Computed values

Na$_{2}$CdTeS [#156] | r²SCAN+rVV10 | closest Cd–S contact distance 2.53 angstrom | closest Na–S contact distance 2.69 angstrom | closest Cd–Te contact distance 2.88 angstrom
TaNbFe$_{2}$ [#225] | r2SCAN | closest Nb–Fe contact distance 2.66 angstrom | closest Ta–Fe contact distance 2.66 angstrom
La2Rh4InSb3 [P-4m2] | r2SCAN | closest Rh–Sb contact distance 2.57 angstrom | closest Rh–In contact distance 2.66 angstrom | closest La–Sb contact distance 3.42 angstrom
LaNi$_{3}$Al$_{9}$ [#155] | r2SCAN | closest Ni–Al contact distance 2.31 angstrom | closest La–Al contact distance 3.04 angstrom
Y6C3S [P21/m] | r2SCAN | closest Y–C contact distance 2.35 angstrom | closest Y–S contact distance 2.86 angstrom
MnFe$_{5}$(PO$_{4}$)$_{6}$ [#1] | r²SCAN+U | closest P–O contact distance 1.49 angstrom | closest Mn–O contact distance 1.87 angstrom | closest Fe–O contact distance 1.89 angstrom
NaCmCl$_{4}$ [#2] | r²SCAN+rVV10 | Cm–Cl nearest-neighbor distance 2.64 angstrom | closest Na–Cl contact distance 2.72 angstrom
CsCaNpCl$_{6}$ [#163] | r²SCAN+U | closest Ca–Cl contact distance 2.74 angstrom | closest Np–Cl contact distance 2.77 angstrom | closest Cs–Cl contact distance 3.51 angstrom
Mg$_{2}$Fe$_{7}$O$_{12}$ [#15] | r²SCAN+U | closest Fe–O contact distance 1.88 angstrom | closest Mg–O contact distance 2.06 angstrom
Cs3NaTh2Te6 [C2/m] | r²SCAN+rVV10 | closest Th–Te contact distance 2.97 angstrom | closest Na–Te contact distance 3.27 angstrom | closest Cs–Te contact distance 3.75 angstrom
SrLa2Pt2 [P4/mbm] | r2SCAN | closest La–Pt contact distance 3.16 angstrom | closest Sr–Pt contact distance 3.18 angstrom
CeAcSbO$_{2}$ [#107] | r2SCAN | closest Ce–O contact distance 2.33 angstrom | closest Ac–O contact distance 2.47 angstrom | closest Ce–Sb contact distance 3.56 angstrom
NaAg2I3 [Cc] | r²SCAN+rVV10 | closest Ag–I contact distance 2.82 angstrom | closest Na–I contact distance 3.01 angstrom
Y$_{3}$AsTe$_{2}$ [#164] | r²SCAN+rVV10 | closest Y–As contact distance 2.87 angstrom | closest Y–Te contact distance 3.06 angstrom
CaVO(AsO$_{4}$) [#4] | r2SCAN | closest As–O contact distance 1.68 angstrom | closest V–O contact distance 1.86 angstrom | closest Ca–O contact distance 2.24 angstrom
Tb$_{2}$AuAl$_{6}$Si$_{4}$ [#166] | r2SCAN | closest Al–Si contact distance 2.50 angstrom | closest Au–Al contact distance 2.55 angstrom | closest Tb–Si contact distance 2.97 angstrom
BaCu$_{3}$In$_{2}$ [#63] | r2SCAN | minimum Cu–Cu interatomic distance 2.41 angstrom | closest Cu–In contact distance 2.65 angstrom | closest Ba–Cu contact distance 3.43 angstrom
La3YIn [Cmcm] | r2SCAN | closest Y–In contact distance 3.46 angstrom | minimum La–La interatomic distance 3.47 angstrom
GdY$_{3}$Ag$_{4}$ [#123] | r2SCAN | closest Y–Ag contact distance 3.13 angstrom | closest Gd–Ag contact distance 3.17 angstrom
Cr$_{4}$N [#109] | r2SCAN | closest Cr–N contact distance 1.92 angstrom
PbRu2O6 [P-31m] | r2SCAN | closest Ru–O contact distance 1.94 angstrom | closest Pb–O contact distance 2.50 angstrom
CeEuB$_{8}$ [#65] | r2SCAN | minimum B–B interatomic distance 1.66 angstrom | closest Ce–B contact distance 2.75 angstrom | closest Eu–B contact distance 2.75 angstrom
CuNiSe$_{3}$ [#12] | r2SCAN | closest Cu–Se contact distance 2.34 angstrom | closest Ni–Se contact distance 2.37 angstrom
Sr$_{2}$GeAsN [#11] | r2SCAN | closest Ge–N contact distance 1.85 angstrom | closest Sr–N contact distance 2.45 angstrom | closest Ge–As contact distance 2.61 angstrom